triclinic Co1 Fe4 Ni6 Pt1 in P1 by BEEF-vdW (remark: doubtful: it includes the strain energy of another functional's geometry) -> excess enthalpy over a mechanical mixture of Cm Ni$_3$Fe$_2$Co and Cm Ni$_3$Fe$_2$Pt 4.557 meV per atom